DFT results

rev-vdW-DF2 run on C(CHCH3)CHCHCHCH ring adsorbed on Ir(211) finished: ΔE_ZPE upon adsorption = 0.02 eV, total net Bader charge summed over the adsorbate atoms = -0.09 e, ΔΦ_ads at an area of 1.09 nm² per adsorbate = -1.04 eV, ω_max of the adsorbate (harmonic) = 3119 1/cm